ZnSnPSb in Cc, (010) surface, 12.7 Å film
functional: TM
electron affinity χ: 4.38 eV

monoclinic Ga$_6$P$_2$As$_3$Sb(010) in Cm, 12.0 Å thick
functional: PBEsol
electron affinity χ: 3.99 eV

monoclinic Rb$_2$HOCl(010) in P2$_1$/m, 8.8 Å thick
functional: PBEsol
electron affinity χ: 1.46 eV

rhombohedral CoAlF6 in R-3, No. 148, (10-10)-oriented surface, 4.3 Å thick layer
functional: HSE06
remark: doubtful: the cells may differ in a second way, such as a distortion that only some of them made, so their differences needn't come from the stated change
electron affinity χ: 7.74 eV

triclinic Ca$_2$CrN$_3$(100) in P-1, 9.4 Å thick
functional: optB86b-vdW
electron affinity χ: 2.16 eV

monoclinic LaSbO$_4$(001) in C2/c, 10.2 Å thick
functional: HSE06
electron affinity χ: 2.89 eV

tetragonal ZrSnO$_4$(100) in I-4m2, 7.9 Å thick
functional: HSE06
electron affinity χ: 3.52 eV

monoclinic MgCd$_2$Zn$_2$S$_5$(010) in Cm, 3.9 Å thick
functional: r2SCAN+D4
electron affinity χ: 3.35 eV

orthorhombic Ba$_2$HfOS$_3$(010) in Immm, 10.0 Å thick
functional: r2SCAN+D3(BJ)
electron affinity χ: 2.43 eV

AgAuCl$_4$, neutral missing Cl atom (VCl) (2-fold site) in a sheet, 36-atom supercell
functional: HISS
remark: doubtful
electron affinity χ: 5.71 eV

Fe$_2$PVO$_7$, thin film exposing the (010) face, t$_{film}$ ≈ 8 Å, surface ∥ parent {11-20}_hex
functional: HISS
remark: doubtful: this k-mesh is coarse for a metal
electron affinity χ: 3.97 eV

tetragonal Mg$_2$AgAlSe$_4$(100) in I-42m, 8.9 Å thick
functional: HSE06
electron affinity χ: 4.41 eV

VOCl in Pmmn, sheet, 2 layers
functional: r2SCAN+rVV10
electron affinity χ: 5.58 eV

hexagonal YScCSe(11-20) in P6$_3$mc, 9.0 Å thick
functional: PBEsol
electron affinity χ: 3.67 eV

ScAgTe2 in P-421m, (001) surface, 13.7 Å film
functional: BEEF-vdW
electron affinity χ: 4.42 eV

Pb2O3, (001) film, about 9 Å thick, with Ge for the outermost Pb
functional: PBEsol
electron affinity χ: 5.46 eV

rhombohedral RbTlI$_2$(11-20) in R3m, 7.4 Å thick
functional: TASK
electron affinity χ: 0.82 eV

MgTe in Pmmn, (010) surface, 21.0 Å film
functional: LDA
electron affinity χ: 3.67 eV

KGeNO in Pca21, (100) surface, 5.7 Å film
functional: LDA
electron affinity χ: 2.18 eV

monoclinic In$_2$Ga$_2$AlN$_5$(100) in C2, 11.1 Å thick
functional: r2SCAN
electron affinity χ: 3.65 eV

trigonal Mn$_2$SnF$_6$(11-20) in P-31m, 11.1 Å thick
functional: HSE06
electron affinity χ: 2.03 eV

hexagonal ScSH(11-20) in P-6m2, 3.5 Å thick
functional: TASK
electron affinity χ: 5.22 eV

Sn$_2$TeSe$_6$, neutral Se on the Sn site (SeSn) in a sheet, 27-atom supercell
functional: r2SCAN
electron affinity χ: 5.00 eV

InSnSb in P63mc, (11-20) surface, 6.4 Å film
functional: r2SCAN
electron affinity χ: 3.98 eV

trigonal Te(0001) in P3$_1$21, 6.0 Å thick
functional: PBEsol
electron affinity χ: 4.90 eV
measured: Te (P3121): electron affinity = 4.6 eV

CaMnCl4 in P2/m, sheet, 1 layer
functional: r2SCAN
electron affinity χ: 3.66 eV

monoclinic Ga$_4$AlAsSb$_4$(010) in Cm, 6.4 Å thick
functional: r2SCAN
electron affinity χ: 4.65 eV

tetragonal Mg$_2$CdZnO$_4$(100) in I-42m, 4.7 Å thick
functional: HSE06
electron affinity χ: 5.70 eV

tetragonal NaAlI$_4$(100) in I-4, 14.3 Å thick
functional: r2SCAN+rVV10
electron affinity χ: 2.42 eV

MgZn2SSe2 in P3m1, (11-20) surface, 4.0 Å film
functional: optPBE-vdW
electron affinity χ: 3.62 eV

HgZnS2, (100) film, about 10 Å thick (on the ordered crystal's own axes), with Te for the outermost S
functional: HISS+SOC
electron affinity χ: 3.68 eV

rhombohedral InGa$_3$BP$_5$(11-20) in R3m, 3.8 Å thick
functional: rev-vdW-DF2
electron affinity χ: 3.91 eV